Within PBEsol ΔSCF on r2SCAN geometries, a Nb–F defect pair (NbMo–FS) in 2H-MoS$_{2}$ (2H polytype, at the measured lattice, charge 0, atom: Nb with 1 F at 2.22 Å and 5 S at 2.42 to 2.43 Å, part of the defect) (remark: such values missed their lab check, which had only other elements) is found to have a Nb 3d XPS chemical shift vs. Nb on the Mo site (q = -1) of 0.75 eV.